Calculated properties

1. VHfCN (R3m): PET-MAD-S 1.6 (machine-learned potential) formation energy -1.22 eV/atom